First-principles data

Formula & System & Functional & Remark & Harmonic wavenumber [cm-1] \\
\hline
alpha-cristobalite SiO2 (101) surface carrying 4.9 × 10¹⁴ single silanols/cm² & band of the symmetric C-H stretch of CH3 bonded to C (one mode per cell) at the reacting site after the step O-H* + Ru(EtCp)(dmpd) → O-Ru(EtCp)* + Hdmpd (dmpd = 2,4-dimethylpentadienyl), 1.6 nm² supercell & DFT-PBEsol & such values missed their lab check in r2SCAN+rVV10; the product may have lower forms & 2954 \\
H-terminated Si(100)-(2×1) (one H per dimer atom) & gain peak (mostly the scissor of CH2 bonded to C and Si) in the infrared difference spectrum (after less before, reacting groups only, field normal to the surface, 20 cm-1 line width) of the step Si-H* + Si(nPr)(OMe)3 → Si-Si(nPr)(OMe)2* + MeOH, 1.2 nm² supercell & r2SCAN+rVV10 & the product may have lower forms & 1426 \\